Calculated properties

| formula | system | method | remark | result |
|---|---|---|---|---|
| (3 OH + H2O)/GaN(0001) with one adsorbate atop every surface Ga | band of the rock of OH2 bonded to Ga (3 modes per cell), 1.0 nm² cell | r2SCAN+rVV10 | the slab has an unscreened polarization field | harmonic wavenumber of the band's lowest mode 1131 cm-1; harmonic wavenumber of the band's highest mode 1168 cm-1; harmonic wavenumber (as seen by a field normal to the surface) 1144 cm-1; harmonic wavenumber (as seen by a field parallel to the surface) 1154 cm-1 |
| bare silicon (001) surface with a 2×1 reconstruction | band of the Ge-Si stretch of SiH3 bonded to Ge (mixed with the motion of the slab's own bonds; one mode per cell) at the reacting site after the step SiH4(g) → SiH3* + H* (at neighbouring atoms of two dimers in one row (bare Ge and bare Ge)), 2.4 nm² cell | GGA-PBEsol | the product may have lower forms | harmonic wavenumber 343 cm-1 |
| gas-phase DEA reaction e⁻ + TiF → Ti⁻ + F | - | PBE0-D3(BJ)//ωB97X-D3(BJ) | not checked against measurements | thermochemical threshold energy at 0 K 5.67 eV |
| amorphous In-Ga-Zn oxide (In:Ga:Zn = 1:2:1) | Ga atom (neighbours O at 1.85, 1.86, 1.88 and 2.28 Å; H at 1.66 Å; nearest metal Ga at 2.87 Å; 1.66 Å from the defect) at an O vacancy holding two H (charge 0; as two H on metals; the missing O was bonded to 1 In, 2 Ga and 1 Zn; nearest metals Zn at 1.9 Å, Ga at 2.0 Å, In at 2.2 Å, Ga at 3.0 Å and Ga at 3.2 Å) | r²SCAN | not checked against measurements; a learned potential made the glass; includes a lasting rearrangement of the glass; with the core hole its sign may differ | initial-state Ga 1s binding-energy shift (relative to its element's mean in the defect-free film) -0.04 eV; initial-state Ga 1s binding-energy shift (relative to the same atom without the defect) 0.04 eV |
| fluorinated wz-ZnO(0001) (5.6 μ-F/nm²) + 3.7 adsorbed HF/nm² | removal of one surface atom as ZnF2(g), 1.08 nm² cell | rev-vdW-DF2//r2SCAN+rVV10 | not checked against measurements; a rebuilt layer, which a real surface needn't reach; an upper bound; the polar slab has an unscreened field | removal energy (at the easiest site found, with any ligands taken from the surface) 3.48 eV |
| adsorbed (CH3)3CNH on the Mo–Si-terminated t-MoSi2(110) surface (t = tetragonal) | - | rev-vdW-DF2 | this method missed its lab check | formation energy (against CH4(g), NH3(g) and H2(g)) 1.62 eV |
| the gas-phase dissociative electron attachment e⁻ + AlH2(NMe2) → AlH(NMe2)⁻ + H | - | PBE0-D3(BJ)//ωB97X-D3(BJ) | not checked against measurements | thermochemical threshold energy at 0 K 2.45 eV |
| OH-terminated 4H-SiC(0001) (one OH per surface Si atom) | surface O atom (bonded to Si; accepting 2 H bonds from O; level with the adsorbate-free surface's top heavy atom) beside reacted 1,3-dimethylimidazol-2-ylidene (turned into C5H9N2 (with H from the slab, with no bond to the surface)), coverage 1.02 per nm² | r2SCAN+rVV10 | an idealized termination; other products may be lower | bond length O-Si 1.60 Å; shortest hydrogen-bond length from H to its acceptor (accepted from O) 1.74 Å |